DFT results

Q: What does r2SCAN+rVV10 with HSE06 band edges give for a BaF₂(110) (Fm-3m)/RbSmSe₂(10-14) (R-3m) heterostructure, coincidence cell 2 (remark: 4f levels left out)?
A: The valence offset (film less substrate) is -5.23 eV and the conduction offset (film less substrate) is 1.10 eV.

Task: estimate the r2SCAN+rVV10 with HSE06 band edges result for a KPrTe₂(0001) (R-3m)/InSe(0001) (P6₃/mmc) heterostructure (remark: 4f levels left out).
Answer: valence offset (film less substrate) 1.66 eV and conduction offset (film less substrate) 2.14 eV

Q: What does r2SCAN+rVV10 with HSE06 band edges give for a KMgF₃(100) (Pm-3m)/LiBr(100) (Fm-3m) heterostructure?
A: The valence offset (film less substrate) is -2.36 eV and the conduction offset (film less substrate) is 1.31 eV.

Q: What does r2SCAN+rVV10 with HSE06 band edges give for Fm-3m MgO(100) on R-3m LiRhO2(0001), fit 2?
A: The valence offset (film less substrate) is -1.77 eV and the conduction offset (film less substrate) is 1.54 eV.

Q: What does r2SCAN+rVV10 with HSE06 band edges give for a CeO₂(110) (Fm-3m)/SiGe(110) (F-43m) heterostructure?
A: The valence offset (film less substrate) is -2.59 eV and the conduction offset (film less substrate) is -0.124 eV.

Task: estimate the r2SCAN+rVV10 with HSE06 band edges result for a KMgF₃(100) (Pm-3m)/La₂TiO₅(100) (Pnma) heterostructure, coincidence cell 2.
Answer: valence offset (film less substrate) -3.19 eV and conduction offset (film less substrate) 1.51 eV

Q: What does r2SCAN+rVV10 with HSE06 band edges give for a LiCl(100) (Fm-3m)/HfO₂(010) (Pbca) heterostructure?
A: The valence offset (film less substrate) is -0.683 eV and the conduction offset (film less substrate) is 1.20 eV.

Task: estimate the r2SCAN+rVV10 with HSE06 band edges result for Pnma YAlO3(001) on Pnma GdGaO3(100) (remark: 4f levels left out).
Answer: valence offset (film less substrate) -0.00300 eV and conduction offset (film less substrate) 1.53 eV

Task: estimate the r2SCAN+rVV10 with HSE06 band edges result for an AlGaAs₂(100) (P-4m2) [zincblende (110)]/Al₂TiO₅(010) (Cmcm) heterostructure.
Answer: valence offset (film less substrate) 3.58 eV and conduction offset (film less substrate) 0.610 eV

Q: What does r2SCAN+rVV10 with HSE06 band edges give for P42/nmc ZrO2(101) on P63/mmc WS2(0001)?
A: The valence offset (film less substrate) is -2.73 eV and the conduction offset (film less substrate) is 1.45 eV.

Q: What does r2SCAN+rVV10 with HSE06 band edges give for a MgAl₂O₄(100) (Fd-3m)/InP(100) (F-43m) heterostructure, coincidence cell 2?
A: The valence offset (film less substrate) is -3.11 eV and the conduction offset (film less substrate) is 2.78 eV.

Q: What does r2SCAN+rVV10 with HSE06 band edges give for a SiO₂(10-10) (P3₂21)/Ca₂Ga₂O₅(010) (Ima2) heterostructure?
A: The valence offset (film less substrate) is -1.73 eV and the conduction offset (film less substrate) is 2.13 eV.

Task: estimate the r2SCAN+rVV10 with HSE06 band edges result for a SrF₂(111) (Fm-3m)/LaOS(111) (Cmce) heterostructure, coincidence cell 2.
Answer: valence offset (film less substrate) -5.88 eV and conduction offset (film less substrate) 0.680 eV

Task: estimate the r2SCAN+rVV10 with HSE06 band edges result for a SrF₂(110) (Fm-3m)/InGaP₂(100) (P-4m2) [zincblende (110)] heterostructure.
Answer: valence offset (film less substrate) -5.43 eV and conduction offset (film less substrate) 1.86 eV

Task: estimate the r2SCAN+rVV10 with HSE06 band edges result for Fm-3m BaF2(111) on Fdd2 Ag2O3(010), fit 2.
Answer: valence offset (film less substrate) -2.49 eV and conduction offset (film less substrate) 4.64 eV

Q: What does r2SCAN+rVV10 with HSE06 band edges give for an Al₂O₃(01-12) (R-3c)/CsO(011) (Immm) heterostructure, coincidence cell 2?
A: The valence offset (film less substrate) is -5.45 eV and the conduction offset (film less substrate) is -0.485 eV.

Task: estimate the r2SCAN+rVV10 with HSE06 band edges result for a LiB₃O₅(100) (Pna2₁)/GeO₂(100) (P4₂/mnm) heterostructure.
Answer: valence offset (film less substrate) -0.809 eV and conduction offset (film less substrate) 3.86 eV

Q: What does r2SCAN+rVV10 with HSE06 band edges give for a K₃Sb(10-10) (P6₃/mmc)/RbH(110) (Fm-3m) heterostructure, coincidence cell 3?
A: The valence offset (film less substrate) is 1.93 eV and the conduction offset (film less substrate) is -1.10 eV.

Task: estimate the r2SCAN+rVV10 with HSE06 band edges result for a SrS(100) (Fm-3m)/CdTe(100) (F-43m) heterostructure.
Answer: valence offset (film less substrate) -1.09 eV and conduction offset (film less substrate) 1.04 eV

Q: What does r2SCAN+rVV10 with HSE06 band edges give for a ZnF₂(101) (P4₂/mnm)/SrGa₄O₇(100) (C2/c) heterostructure?
A: The valence offset (film less substrate) is -1.43 eV and the conduction offset (film less substrate) is 0.353 eV.

Q: What does r2SCAN+rVV10 with HSE06 band edges give for a Ca₂SnO₄(101) (Pbam)/BaTiO₃(110) (P4mm) heterostructure?
A: The valence offset (film less substrate) is 0.146 eV and the conduction offset (film less substrate) is 1.34 eV.

Task: estimate the r2SCAN+rVV10 with HSE06 band edges result for an InOF(101) (Fddd)/SrH₂(011) (Pnma) heterostructure.
Answer: valence offset (film less substrate) -1.46 eV and conduction offset (film less substrate) -2.53 eV

Task: estimate the r2SCAN+rVV10 with HSE06 band edges result for Fd-3m La2Hf2O7(110) on F-43m SiGe(110).
Answer: valence offset (film less substrate) -3.80 eV and conduction offset (film less substrate) 1.10 eV

Q: What does r2SCAN+rVV10 with HSE06 band edges give for a CuSbS₂(001) (Pnma)/LuNbO₄(110) (C2/c) heterostructure?
A: The valence offset (film less substrate) is 2.39 eV and the conduction offset (film less substrate) is -1.18 eV.

Task: estimate the r2SCAN+rVV10 with HSE06 band edges result for a SrTe(100) (Fm-3m)/Ba₃As₁₄(001) (P2₁/c) heterostructure.
Answer: valence offset (film less substrate) 1.09 eV and conduction offset (film less substrate) 1.53 eV

Q: What does r2SCAN+rVV10 with HSE06 band edges give for an InN(10-10) (P6₃mc)/ZnGa₂O₄(111) (Fd-3m) heterostructure, coincidence cell 2?
A: The valence offset (film less substrate) is 1.82 eV and the conduction offset (film less substrate) is -1.91 eV.

Task: estimate the r2SCAN+rVV10 with HSE06 band edges result for a BaSnO₃(100) (Pm-3m)/HfO₂(001) (P4₂/nmc) heterostructure.
Answer: valence offset (film less substrate) 0.938 eV and conduction offset (film less substrate) -2.78 eV

Task: estimate the r2SCAN+rVV10 with HSE06 band edges result for a MgO₂H₂(0001) (P-3m1)/Cu₃NbS₄(110) (P-43m) heterostructure.
Answer: valence offset (film less substrate) -0.949 eV and conduction offset (film less substrate) 3.02 eV

Task: estimate the r2SCAN+rVV10 with HSE06 band edges result for Fm-3m PbSe(100) on P3121 Te(10-10), fit 2.
Answer: valence offset (film less substrate) 0.00209 eV and conduction offset (film less substrate) -0.0990 eV

Q: What does r2SCAN+rVV10 with HSE06 band edges give for an AlAs(110) (F-43m)/InVO₄(112) (Cmcm) heterostructure?
A: The valence offset (film less substrate) is 3.21 eV and the conduction offset (film less substrate) is 0.541 eV.

Task: estimate the r2SCAN+rVV10 with HSE06 band edges result for P21/c Ba3P14(010) on P42/mnm SnO2(110).
Answer: valence offset (film less substrate) 2.04 eV and conduction offset (film less substrate) 1.62 eV

Task: estimate the r2SCAN+rVV10 with HSE06 band edges result for a MgCl₂(0001) (P-3m1)/SiS₂(100) (Ibam) heterostructure.
Answer: valence offset (film less substrate) -2.03 eV and conduction offset (film less substrate) 1.09 eV